Simulation summary

[r2SCAN+rVV10] MnZrS4 (P2/m): B/G = 1.51, longitudinal speed of sound = 4.32 km s⁻¹, v_t = 2.56 km s⁻¹, average elastic wave velocity v_m = 2.84 km s⁻¹, Debye characteristic temperature = 309 K, minimum lattice thermal conductivity = 0.70 W m-1 K-1
[r2SCAN+rVV10] Sr2CdAs2 (Cmc21): B/G = 1.63, longitudinal speed of sound = 4.00 km s⁻¹, v_t = 2.33 km s⁻¹, average elastic wave velocity v_m = 2.58 km s⁻¹, Debye characteristic temperature = 252 K, minimum lattice thermal conductivity = 0.52 W m-1 K-1
[r2SCAN+U shifted to the HSE06 gap] Ba2YFeO5 (Cmc21): zero-frequency electronic refractive index = 1.94, electronic contribution to the dielectric constant = 3.77, refractive index at 589 nm = 1.99, optical birefringence (λ → ∞) = 0.049, 589 nm birefringence = 0.055, Abbe coefficient = 29
[r2SCAN meta-GGA] HfZrCTe (P-3m1): absolute value of eQV_zz/h at the zirconium nucleus = 15.0 MHz, highest-frequency Zr NQR line = 4.49 MHz, V_zz(Te) = 11.9 ×10²¹ V/m², (V_xx − V_yy)/V_zz at the Te site = 0.00
[r2SCAN meta-GGA] Ca2La3Ru (Immm): wavelength of the dip in R(λ) = 420 nm, reflectance R(λ_dip) = 44 %
[r2SCAN shifted to the HSE06 gap] Zr3Pt3Sb4 (I-43d): zero-frequency electronic refractive index = 4.92, electronic contribution to the dielectric constant = 24.2, refractive index at 589 nm = 5.42, direct absorption onset at α = 1 μm⁻¹ = 1.38 eV, calculated energy difference ΔE (absorption onset minus band gap) = 0.28 eV, direct absorption onset at α = 10 μm⁻¹ = 1.46 eV
[r2SCAN shifted to the HSE06 gap] AgBO2 (C2/m): direct absorption onset at α = 1 μm⁻¹ = 4.13 eV, calculated energy difference ΔE (absorption onset minus band gap) = 0.91 eV, direct absorption onset at α = 10 μm⁻¹ = 4.92 eV, direct contribution to the absorption coefficient at 589 nm = 0.00 per μm, photovoltaic efficiency limit of a 0.5 μm film from direct optical transitions = 0.7 %
[r2SCAN meta-GGA] RhPd2AuIn4 (R-3m): indium 5s occupation number per atom = 1.0, band center ε_5s − E_F of occupied In states = -6.82 eV, indium 5p occupation number per atom = 2.1, band center ε_5p − E_F of occupied In states = -4.16 eV